Calculated properties

r2SCAN meta-GGA gives Mg4ScPS4 (space group Pm) a m_h* along the heaviest direction of 12.77 m_e, a density of states effective mass of holes m_dh of 0.79 m_e, a vertical energy spacing from the valence band edge to the next band below of 0.11 eV, a closest approach in energy of the top valence band to the next lower band around the VBM of 0.11 eV and a magnitude of the exchange splitting of the valence band edge of 0.00 eV.

DFT (PBE) predicts that cubic rubidium auride (space group Pm-3m) has a m_h* along the heaviest direction of 0.23 m_e, a density of states effective mass of holes m_dh of 0.22 m_e, a vertical energy spacing from the valence band edge to the next band below of 2.13 eV, a closest approach in energy of the top valence band to the next lower band around the VBM of 2.03 eV and a conduction-band complexity factor of 4.1.

r2SCAN meta-GGA predicts that monoclinic SrGa₂Ge₂O₈ (space group P2₁/c) has a m_h* along the heaviest direction of 30.02 m_e, a vertical energy spacing from the valence band edge to the next band below of 0.09 eV, a minimum energy separation to the next conduction band for states near the CBM of 1.73 eV, a closest approach in energy of the top valence band to the next lower band around the VBM of 0.00 eV, a splitting between the spin-up and spin-down conduction band minima of 0.00 eV and a magnitude of the exchange splitting of the valence band edge of 0.00 eV.

r2SCAN meta-GGA gives SrAl2O4 (space group P21) a m_h* along the heaviest direction of 14.97 m_e, a vertical energy spacing from the valence band edge to the next band below of 0.13 eV, a minimum energy separation to the next conduction band for states near the CBM of 1.91 eV, a closest approach in energy of the top valence band to the next lower band around the VBM of 0.00 eV, a splitting between the spin-up and spin-down conduction band minima of 0.00 eV and a magnitude of the exchange splitting of the valence band edge of 0.00 eV.